With r2SCAN, we obtain for the O atom (of those within 4 Å) whose 1s level changes most at an O vacancy holding one H (charge +1) in amorphous In-Ga-Zn oxide (In:Ga:Zn = 1:1:2) (remark: such values missed their lab check; a learned potential made the glass; some sites include a lasting rearrangement of the glass) a site-averaged magnitude of C_Q for ¹⁷O (17 sites) of 3.66 MHz, a ¹⁷O C_Q magnitude (min of 17 sites) of 1.75 MHz, a max abs(C_Q) of ¹⁷O over 17 sites of 5.98 MHz and a variability (1 SD) in the magnitude of the ¹⁷O QCC (C_Q) across 17 sites of 1.37 MHz.
With r2SCAN, we obtain for a hydroxyl's O at interstitial H (charge +1) in amorphous ternary oxide containing gallium and zinc in a mole ratio of 5 to 1 (remark: such values missed their lab check; a learned potential made the glass; some sites include a lasting rearrangement of the glass) a site-averaged magnitude of C_Q for ¹⁷O (8 sites) of 6.09 MHz, a ¹⁷O C_Q magnitude (min of 8 sites) of 4.22 MHz, a max abs(C_Q) of ¹⁷O over 8 sites of 7.90 MHz and a variability (1 SD) in the magnitude of the ¹⁷O QCC (C_Q) across 8 sites of 1.13 MHz.